Computed values

| compound | space group | method | result |
|---|---|---|---|
| ordered RbTe0.5Se0.5 | Pmmn | r²SCAN+rVV10 | average volume per atom 44.1 Å3/atom |
| LiGaZrSn2Ta2O13 | C2221 | HSE | net magnetic moment μ 0.00 μB per atom |